First-principles data

tetragonal PaAcS4 (space group No. 123), temperature: 300 K by r2SCAN+rVV10 → lattice thermal conductivity (a) 5.4 W/(m K), lattice thermal conductivity (b) 5.4 W/(m K), lattice thermal conductivity (c) 3.5 W/(m K)
BaSr2Si3O9 (space group P-1), at 600 K by r2SCAN meta-GGA → lattice thermal conductivity (a) 1.0 W/(m K), lattice thermal conductivity (b) 1.0 W/(m K), lattice thermal conductivity (c) 1.0 W/(m K)